DFT results

* Au substituting for Si at the Σ5 (001) twist grain boundary in diamond-cubic Si, substituting on the most open Si site, charge 0, one solute atom per 1.48 nm²: r²SCAN (remark: not checked against measurements) E_seg vs. substitutional solute in bulk Si (E_seg < 0: segregation favored) -0.95 eV